DFT results

triclinic CdGe2O5 in P-1
functional: hybrid DFT (HSE06)
computed electronic band gap: 3.6 eV

hexaiodobenzene (C6I6), (001) biaxial strain, ε = -0.75%
functional: TPSSh
computed electronic band gap: 1.9 eV

tetragonal Y6Al3O2 in I4/mmm
functional: DFT (r2SCAN)
computed electronic band gap: 0.0 eV

orthorhombic AuS2TaO7 in Cmcm
functional: evGW@r2SCAN
computed electronic band gap: 4.0 eV